ωB97X-D3(BJ) gives gaseous CoCl2(OH2)⁻ (triplet, in loosely held pieces, anion of: aquadichlorocobalt) a zero-point energy of 0.707 eV and a max. harmonic vib. freq. of 3840 cm-1.
optB88-vdW//rev-vdW-DF2 predicts that the reaction SiCl3CH3* → SiCl2CH3* + Cl* on Si-terminated tetragonal WSi2(112) (remark: not checked against measurements) has a reaction energy at infinite separation of the adsorbed species of -1.34 eV.
RPBE predicts that Al_i in cubic LiAl3 [No. 221] (remark: not checked against measurements; its lowest form is Al on Li's site plus Li interstitial) has an effective energy of formation of the defect at 300 °C, stoichiometric crystal of 2.19 eV and a pairing energy (positive if bound) for Al on Li's site and Li interstitial of 0.02 eV.
rev-vdW-DF2//r²SCAN+rVV10 predicts that HfCl4 adsorbed on β-Si3N4(0001) with 6.0 NH2 and 6.0 NH per nm² (coverage 0.67 per nm², intact) (remark: not checked against measurements) has an adsorption energy, defined as E(adsorbate/surface) − E(surface) − E(free adsorbate) of -1.13 eV.
LAK on r²SCAN geometries gives an In atom (neighbours O at 2.04, 2.13 and 2.26 Å; nearest metal Ga at 3.26 Å; 3.55 Å from the defect) with the most spin in its sphere at an O vacancy holding one H (charge 0; as H on metal; the missing O was bonded to 2 In, 1 Ga and 1 Zn; nearest metals Ga at 1.8 Å, Zn at 1.8 Å, In at 2.3 Å, In at 3.5 Å and In at 3.6 Å) in amorphous InGaZnO4 (cooled at 270 K/ps) (remark: a learned potential made the glass; this form is never the stable one in HSE06) a s-channel spin population in the atom's projector augmented-wave sphere of 0.156 electrons, a p-electron spin moment of the atom within its PAW sphere of 0.093 electrons and a net spin of d character in the atom's projector augmented-wave sphere of 0.000 electrons.
r2SCAN gives cubic rhodium metal (Rh) [No. 225] (uniaxial tension along [111] superimposed on a constant hydrostatic tensile stress of 2 GPa, other stress components relaxed, stress and strain relative to the hydrostatic state) (remark: run without spin, though a magnetic state lies lower at the highest stress; past the first instability in r2SCAN) a length of the most stretched Rh–Rh bond at 25% tensile strain of 3.134 angstrom.
harmonic transition-state theory on r²SCAN+rVV10//rev-vdW-DF2 gives the reaction Ir(CH2CHCH2)(CH2CHCH)* → Ir(CH2CHCH2)* + CH2CHCH* on Ir(211) (remark: the same calculation in rev-vdW-DF2 missed its lab check on barriers) a lg(k_fwd/s⁻¹) at 200 °C of 7.4, a lg(k_fwd/s⁻¹) at 300 °C of 8.4, a lg(k_fwd/s⁻¹) at 400 °C of 9.1 and a log10 of the reverse rate coefficient in s⁻¹ per surface site at 300 °C, for unit coverages of the reacting species of 5.1.
ωB97M-V/SMD//B3LYP-D4 gives the aqueous cleavage of the Si-Cl bond of Si(OSiH3)2(OH)-Cl (a cluster model of SiO2 with leftover Cl) by F⁻ (3 further explicit waters, etchant at 1 mol/L, associative path) (remark: this method missed its lab check) a Gibbs free energy of the reactant complex relative to the separated reactants at 25 °C of 20.0 kJ/mol, a Gibbs free energy change at 25 °C from the separated reactants to transition state 1 (Si-F bond-forming step) of 23.0 kJ/mol, a G_rel of the intermediate (adduct, 25 °C, separated reactants as reference) of -14.0 kJ/mol, a free energy of the second transition state (Si–Cl bond breaking) relative to the isolated reactants at 25 °C of -7.7 kJ/mol and a ΔG of the product complex vs. separated reactants (25 °C) of -53.3 kJ/mol.
RPBE//rev-vdW-DF2 gives the fragmentation of surface-bound CH3NCH into surface-bound CH3N and CH on silicon-terminated CoSi2(111) with 13.5 predeposited silicon atoms per square nanometer (slab area 1.12 × 10⁻¹⁴ cm² per cell) (remark: not checked against measurements; the surface itself rearranges) a reaction energy at infinite separation of the adsorbed species of -0.72 eV.
r²SCAN-D4/SMD//B3LYP-D4 gives the attack of two HF molecules in water that cleaves the Si–O bond of Si(OSiH3)2F-OSiH3 (a molecular model of SiO2) (associative reaction path, 1 M etchant as a preformed complex, 3 added explicit waters) (remark: this method missed its lab check) a ΔG‡(25 °C, largest rise from reactants or any earlier minimum) of 57.3 kJ/mol and a log10 of the per-bond transition state theory rate in s⁻¹ at 25 °C with 1 M preformed etchant complex of 2.8.
r²SCAN+rVV10 on rescaled rev-vdW-DF2 geometries predicts that P in place of one Al atom 4.7 Å below the Al(111) surface (remark: the same calculation in rev-vdW-DF2 missed its lab check on pure metals) has a substitution energy of P for Al (P referenced to gas-phase PH3 minus 3/2 H2, Al to solid Al) of 0.47 eV.
DD-r²SCAN predicts that As_Hf in baddeleyite-type hafnia (lowest formation energy configuration for each q) (remark: not checked against measurements) has a lowest principal value of the defect elastic dipole, q = +1, Fermi energy at the valence-band maximum (expansion positive) of -20.1 eV, a middle principal elastic dipole moment at charge +1, Fermi level at VBM (sign convention: positive expands the crystal) of -6.3 eV and a maximum principal elastic dipole, charge +1, EF − E_VBM = 0 (positive for expansion) of 3.5 eV.
HSE06//r²SCAN+rVV10 predicts that a restructured, hydroxylated h-La2O3(0001) surface bearing OH, after OH-to-F exchange at 2.5 sites per nm² (periodic surface cell, 1.20 nm² in area) has a shift of the vacuum level from the unmodified surface, relative to the potential deep in the slab of -0.09 eV.
HSE06 gives a vacancy of C next to a vacancy of Si in 3C-SiC [F-43m] (3C polytype, charge 0, spin 1, about C3v symmetry, nucleus: C with 4 Si at 1.88 to 1.91 Å, 2.98 Å from the atom with the most spin, mean of 6 alike) a smallest-magnitude principal value of the ¹³C hyperfine tensor of 4.70 MHz, a middle principal component of the carbon-13 HFC tensor (ordered by magnitude) of 4.74 MHz, a principal ¹³C hyperfine coupling constant of largest magnitude of 9.61 MHz and a core-polarization correction to the ¹³C Fermi-contact hyperfine coupling of -1.56 MHz.
B2GP-PLYP-D3(BJ)//ωB97X-D3(BJ) predicts that the gas-phase dissociative electron attachment e⁻ + AlCl2(NMe2) → AlCl2 + NMe2⁻ (remark: not checked against measurements) has a thermodynamic threshold (T = 0 K) of 3.55 eV.
HSE06 on r²SCAN geometries gives the 90° Shockley partial in GaAs [F-43m] (Burgers vector 1/6⟨112⟩, line along ⟨110⟩, glide plane (111), core structure: glide set, with the single-period reconstruction, dipole array with cores 20 Å apart) (remark: this method missed its lab check; the cell has little or no gap, so it may not be converged; bands overlap or are partly filled) a highest occupied electronic state of the two cores, referenced to the bulk valence band edge (bulk Eg = 1.36 eV) of 0.39 eV and an E_LUMO − E_VBM(bulk), lowest over both cores (bulk Eg = 1.36 eV) of 0.39 eV.